DFT results

## LiZnP, (110) film, about 14 Å thick
DFT (PBE) results
length of lattice vector a: 4.064 Å
cell parameter along the b axis: 5.747 Å
mean NN distance: 2.452 Å
thickness d from the bottommost to the topmost atom: 12.58 Å

## RhCo2 (P3m1), Ni substituting for Rh (site 2 of 4), 25% Ni
DFT (PBEsol) results
spin polarization near EF: -28.18 %
max. atomic spin moment ms: 1.805 μ_B

## orthorhombic calcium zinc silicide (CaZn₂Si₂) (Imm2, #44)
DFT (PBE) results
E_f: -0.22 eV/atom

## CdZnSeTe (R3m), Cl substituting for Se, 1 in 7
MACE-MPA-0 (machine-learned potential) results
substitutional energy: -0.06 eV

## WSiC2 (R3m), (11-20) surface, 6.2 Å film
DFT (PBE) results
remark: doubtful: the gap is so narrow that the bands may be crossed or inverted
theoretical band gap: 0.09 eV

## trigonal ordered In₀.₅Sc₀.₅N (P3m1, #156), neutral antisite indium on the scandium sublattice, vs. pure elements, 36 atoms/cell
SevenNet-l3i5 (machine-learned potential) results
formation energy: 3.48 eV

## tetragonal ordered CsNaTe₀.₅S₀.₅ (P4mm, #99), substitutional antimony impurity at the sulfur site, 1 of 4 replaced
PBE+D3 results
remark: doubtful: it includes the strain energy of another functional's geometry
substitutional energy: 2.96 eV

## Mg2GeSiN4 (Pc)
WC results
remark: doubtful: it includes the strain energy of another functional's geometry
E_f: -0.95 eV/atom

## rhombohedral LaCrO₃ (lanthanum chromite) (R-3c, #167), substitutional cobalt impurity at the chromium site, 1 of 6 replaced
DFT (PBE) results
net spin magnetic moment per cell: 3 μ_B
max. atomic spin moment ms: 2.221 μ_B

## ThSb2 (P4/nmm)
rev-vdW-DF2 results
remark: doubtful: it includes the strain energy of another functional's geometry
E_f: -0.80 eV/atom

## rhombohedral beryllium zinc sulfide (BeZn₃S₄) (R3m, #160), neutral zinc vacancy (site 2 of 3), vs. pure elements, 32 atoms/cell
r2SCAN meta-GGA results
formation energy: 4.41 eV

## trigonal intermetallic Fe₂Ni (P-3m1, #164), (10-11) slab, 9.9-Å-thick slab
DFT (PBE) results
remark: doubtful: it includes the strain energy of another functional's geometry
E_surf: 2.07 J/m^2